SnCdNa₂S₄ (I-4); DFT (PBEsol); mean electronic relative permittivity: 4.628; long-wavelength refractive index (mean over directions): 2.151; birefringence (extraordinary less ordinary index): 0.042